Simulation summary

Within r2SCAN+rVV10, a shorted metal-ferroelectric-metal structure of Pca2_1 Hf₀.₅Zr₀.₅O₂(001) with O-terminated RuO₂(100) as top and bottom electrodes (8 cation planes thick, ordered alloy, rutile RuO2 strained to fit the film, abrupt single-domain model, polarization counted from cubic fluorite, with 1/2 O added and 1/2 H added for each outermost cation at its top interface, polarized away from the top interface, at the interface that the polarization points away from) (remark: not checked against measurements; the film became distorted at an interface; the film reconstructed here) is found to have an areal density of contacts from the film's O to the electrode's O of 2.5 per nm², a shortest length of contacts from the film's O to the electrode's O of 1.42 Å, a mean length of contacts from the film's O to the electrode's O of 1.43 Å, an areal density of contacts from the film's O to the electrode's Ru of 7.6 per nm², a shortest length of contacts from the film's O to the electrode's Ru of 1.83 Å and a mean length of contacts from the film's O to the electrode's Ru of 1.99 Å.